Computed values

SbPO2F6 (P-1) by r²SCAN+rVV10 => energy of formation -2.51 eV/atom
AgGaSeS (Cc) by r²SCAN => electronic permittivity by r2SCAN 6.88
Ga(SH)S (Pna21) by HSE06 => calculated least direct gap 3.68 eV
Ag2MgSnTe4 (I-4) by r²SCAN+rVV10 => volume 33.0 Å³/atom
PbDy2Te4 (P2/m) by r²SCAN+rVV10 => energy of formation -1.30 eV/atom
La7Ru3 (Pnma) by r²SCAN+rVV10 => calculated band gap 0.00 eV
TmNiSi2 (Cmcm) by r²SCAN => volume 15.6 Å³/atom
Mg2Ge3O8 (P63mc) by derived from HSE06, and from the study of self-trapping (r²SCAN+rVV10, with the carrier's self-interaction removed), with any spin-orbit correction => calculated band gap, with any spin-orbit shift, less the depth of the self-trapped hole's level 2.56 eV